Calculated properties

Ta₂CdF₁₂ (space group P1̄)
functional: HSE06
calculated bandgap: 8.21 eV

3R-molybdenum(IV) sulfide (space group R3m)
functional: HSE06
calculated bandgap: 1.43 eV

Cs2Ag3Cu3Ge8Si6S24 (space group R3)
functional: HSE06
calculated bandgap: 2.77 eV

BaCu4Se3 (space group P4/mmm)
functional: HSE06
calculated bandgap: 0.89 eV

Ta4Tc (space group I4/m)
functional: r2SCAN
calculated bandgap: 0.00 eV

tricalcium diphosphide (Ca₃P₂) (space group R3̄c)
functional: HSE06
calculated bandgap: 2.19 eV

Ru₂ZrHo₂Si₃ (space group Cmcm)
functional: r2SCAN
remark: 4f levels left out
calculated bandgap: 0.00 eV

V₄Ca₇LiO₁₂ (space group P3m1)
functional: HSE06
calculated bandgap: 1.59 eV

CdSr₂As₂ (space group Cmc2₁)
functional: r2SCANh
calculated bandgap: 1.39 eV

Sc₃Cs₂O₂N₂ (space group P2₁/m)
functional: r2SCAN
calculated bandgap: 0.00 eV

Ca5Cu4AuN5 (space group P42/m)
functional: r2SCAN
calculated bandgap: 0.43 eV

Al₇MnAg₁₆SiB₇O₃₂ (space group P1)
functional: HSE06
calculated bandgap: 1.22 eV